According to r²SCAN ΔSCF on r²SCAN+rVV10 geometries, a surface Cu atom (bonded to 9 Cu, and to N of the adsorbate; 0.2 Å above the adsorbate-free surface's top heavy atom) beside intact adsorbed Ge(NMe2)4 on bare Cu(111) (coverage 1.14 per nm²) (remark: its lab check passed, but had no case like this) has a Cu 2p3/2 binding energy (referenced to the Fermi level, calibrated to one measured line) of 932.42 eV, a Cu 2p3/2 CLS relative to the substrate component of -0.38 eV, an initial-state Cu 2p3/2 chemical shift referenced to the substrate signal of -0.40 eV and a Cu 2p3/2 XPS shift due to final-state effects, measured from the substrate's own peak of 0.02 eV.